Simulation summary

## short-circuited Rh/o-Hf0.5Zr0.5O2/Rh heterostructure (polar Pca2_1 phase, all layers (111)-oriented), 6 cation planes thick, ordered alloy, fcc Rh strained to fit the film, abrupt single-domain model, polarization counted from cubic fluorite, with 1/2 F added for each outermost cation at its top interface, polarized toward the top interface, at the interface that the polarization points toward
r2SCAN+rVV10 results
remark: not checked against measurements; the film became distorted at an interface; the film reconstructed here
greatest height of the film's O beyond its outermost cations: 0.97 Å